DFT results

compound & case & theory & remark & energy measured from the phase-separated perovskites 0.5 BaTiO3 + 0.5 PbTiO3 [meV per formula unit] \\
\hline
perovskite BaTiO3 with 4 Pb for Ba in 8 formula units & one quasi-random cell, stress-free & PBEsol & not checked against measurements & 10.3 \\